We ran BEEF-vdW on SrRhAuGa$_{2}$ [P4/nmm] and found that its DOS within ~0.4 eV of E$_{F}$ is 0.402 states/eV per atom.